Calculated properties

Q: What does M11 give for Cs2PbZn2Se4 [C2/m]?
A: The computed energy band gap is 6.66 eV.

Q: What does LDA give for ordered Cs0.5Rb0.5Br [R-3m, rhombohedral] (under 3 GPa)?
A: The computed energy band gap is 4.63 eV.

Task: estimate the PET-MAD-S 1.6 (machine-learned potential) result for ordered Cd0.25Zn0.75S [Amm2, orthorhombic] (-0.8% (001) biaxial strain).
Answer: strain energy 0.644 meV/atom and mean biaxial stress (tension positive) -0.619 GPa

Q: What does PET-MAD-S 1.6 (machine-learned potential) give for ordered Sn0.0625Ge0.75Si0.1875 [P3m1, trigonal]?
A: The cell volume per atom is 23.1 Å^3/atom.